Computed values

CH₂CHCHCH₂O(a) → CH₂CHCCH₂O(a) + H(a) on the Ru(10-11) facet was studied in harmonic transition-state theory on rev-vdW-DF2 (remark: this method missed its lab check on barriers), where its log₁₀ of the forward rate constant kf (s⁻¹) at 200 °C equals 12.4, its log₁₀ of the forward rate constant kf (s⁻¹) at 300 °C equals 12.6, its log₁₀ of the forward rate constant kf (s⁻¹) at 400 °C equals 12.7 and its log10 of the reverse reaction rate per site in s⁻¹ at unit coverages and 300 °C equals 7.6. the reaction MoBr4* + SiH3* → MoBr3* + SiH3Br* on Si-terminated Mo3Si(110) was studied in harmonic transition-state theory on optB88-vdW//rev-vdW-DF2 (remark: the same calculation in rev-vdW-DF2 missed its lab check on barriers; only an estimate, as no saddle converged), where its log10(kf/s⁻¹) at 200 °C, per site at unit coverages equals 3.6, its log10(kf/s⁻¹) at 300 °C, per site at unit coverages equals 5.3, its log10(kf/s⁻¹) at 400 °C, per site at unit coverages equals 6.5 and its log10 of the reverse reaction rate per site in s⁻¹ at unit coverages and 300 °C equals 0.8. Within harmonic transition-state theory on RPBE//rev-vdW-DF2, the dissociation of adsorbed PH into adsorbed H and P on Rh(211) is found to have a log₁₀ of the forward rate constant kf (s⁻¹) at 200 °C of 11.7, a log₁₀ of the forward rate constant kf (s⁻¹) at 300 °C of 12.0, a log₁₀ of the forward rate constant kf (s⁻¹) at 400 °C of 12.1 and a log10 of the reverse reaction rate per site in s⁻¹ at unit coverages and 300 °C of 6.6. the dissociation step Mo(NH₂)F₆(ad) → MoF₆(ad) + NH₂(ad) on β-Mo₂N(001) with mixed Mo/N termination was studied in harmonic transition-state theory on r2SCAN+rVV10//rev-vdW-DF2 (remark: the same calculation in rev-vdW-DF2 missed its lab check on barriers; may include the slab's own magnetism; the barrier may be too low, as DFT didn't follow the whole path), where its log₁₀ of the forward rate constant kf (s⁻¹) at 200 °C equals 9.6, its log₁₀ of the forward rate constant kf (s⁻¹) at 300 °C equals 10.3, its log₁₀ of the forward rate constant kf (s⁻¹) at 400 °C equals 10.8 and its log10 of the reverse reaction rate per site in s⁻¹ at unit coverages and 300 °C equals 4.3. the reaction Mo(Cp)* + O* → Mo* + cyclo[CH(O)CHCHCHCH]* on Mo(110) was studied in harmonic transition-state theory on optB88-vdW//rev-vdW-DF2 (remark: the same calculation in rev-vdW-DF2 missed its lab check on barriers; the saddle has no imaginary mode on a rigid slab; the saddle is only one stage's, and another may be higher; a lower path, on which other bonds change too, may exist; the barrier may be far too high, as the path may not begin at the reactant's lowest pose; DFT didn't follow the whole path), where its log10(kf/s⁻¹) at 200 °C, per site at unit coverages equals -12.1, its log10(kf/s⁻¹) at 300 °C, per site at unit coverages equals -7.9, its log10(kf/s⁻¹) at 400 °C, per site at unit coverages equals -5.0 and its log10 of the reverse reaction rate per site in s⁻¹ at unit coverages and 300 °C equals 6.8. Within harmonic transition-state theory on r2SCAN+rVV10//rev-vdW-DF2, CNH₂* decomposition to NH₂* and C* over Si/Ti-terminated TiSi₂(131) (C54 phase, a < b < c) (remark: the same calculation in rev-vdW-DF2 missed its lab check on barriers; the surface itself rearranges) is found to have a log₁₀ of the forward rate constant kf (s⁻¹) at 200 °C of 2.7, a log₁₀ of the forward rate constant kf (s⁻¹) at 300 °C of 4.6, a log₁₀ of the forward rate constant kf (s⁻¹) at 400 °C of 6.0 and a log10 of the reverse reaction rate per site in s⁻¹ at unit coverages and 300 °C of 1.6. Within harmonic transition-state theory on optB88-vdW//rev-vdW-DF2, cleavage of hydrogen from surface-bound CH₂C, with CHC and H both staying adsorbed, on θ-CuAl₂(001) terminated by aluminum (remark: the same calculation in rev-vdW-DF2 missed its lab check on barriers) is found to have a log₁₀ of the forward rate constant kf (s⁻¹) at 200 °C of 0.3, a log₁₀ of the forward rate constant kf (s⁻¹) at 300 °C of 2.6 and a log₁₀ of the forward rate constant kf (s⁻¹) at 400 °C of 4.2. the reaction CHNH2* → NH2* + CH* on Ni-terminated δ-Ni2Si(100) (axes b < a < c) was studied in harmonic transition-state theory on rev-vdW-DF2 (remark: this method missed its lab check on barriers), where its log₁₀ of the forward rate constant kf (s⁻¹) at 200 °C equals -0.7, its log₁₀ of the forward rate constant kf (s⁻¹) at 300 °C equals 1.8, its log₁₀ of the forward rate constant kf (s⁻¹) at 400 °C equals 3.5 and its log10 of the reverse reaction rate per site in s⁻¹ at unit coverages and 300 °C equals -1.3.